Simulation summary

Task: estimate the rev-vdW-DF2 result for ordered Sn$_{0.5}$Ge$_{0.5}$O$_{2}$ (Cmmm, No. 65).
Answer: average volume per atom 11.3 Å³ per atom

Q: What does GGA-PBE give for the iron osmium bismuth iodide FeOsBi$_{2}$I$_{2}$ (P2/m, No. 10)?
A: The net magnetization is 0.16 Bohr magnetons per atom.

Task: estimate the r2SCAN meta-GGA result for BaCaHfZrO$_{6}$ (I$\bar{4}$, No. 82).
Answer: m$_{e}$* 0.91 mₑ

Q: What does MACE-MPA-0 (machine-learned potential) give for the lanthanum lutetium tantalum oxide LaLuTa$_{2}$O$_{8}$ (P2, No. 3)?
A: The enthalpy of formation is -3.43 eV atom⁻¹.

Q: What does vdW-DF-cx give for ZnSiN$_{2}$ (P3m1, No. 156) (+0.75% equibiaxial strain in (0001))?
A: The lowest Γ-point phonon frequency excluding acoustic modes (imaginary reported as negative) is 166.3 cm-1.

Task: estimate the PET-MAD-S 1.6 (machine-learned potential) result for the scandium aluminum oxide ScAl$_{3}$O$_{6}$ (P$\bar{3}$m1, No. 164) (-1% equibiaxial strain in (0001)).
Answer: average volume per atom 9.6 Å³ per atom

Task: estimate the GGA-PBE result for B2 CoAl (Pm$\bar{3}$m, No. 221) (+1.5% uniaxial strain parallel to [111]).
Answer: lowest Γ-point phonon frequency excluding acoustic modes (imaginary reported as negative) 300.5 cm-1

Q: What does GFN1-xTB (tight binding) give for ordered Zr$_{0.2}$Ti$_{0.8}$N (I4/m, No. 87) (-4.5% uniaxial strain parallel to [100])?
A: The E$_{strained}$ − E$_{unstrained}$ is 20.15 meV/atom and the uniaxial stress (tension positive) is -15.95 GPa.